Within r2SCAN meta-GGA, rhombohedral Co16Si15As [No. 146] is found to have a ρ of 7.03 g/cc, an E_hull (compound itself excluded from the hull) of 35 meV atom⁻¹, an E_coh per atom of 5.07 eV atom⁻¹ and a DOS(EF) of 0.16 per eV per atom.